Simulation summary

[LDA] Hg2CdTe3 (No. 156), Ga at the Hg position (site 3 of 4), 1 in 12 (remark: doubtful: it includes the strain energy of another functional's geometry): substitution energy = 0.17 eV
[LDA] Cr23C6-type Fe23B6 (No. 225), O at the B position, 1 in 6 (remark: doubtful: it includes the strain energy of another functional's geometry): substitution energy = 0.39 eV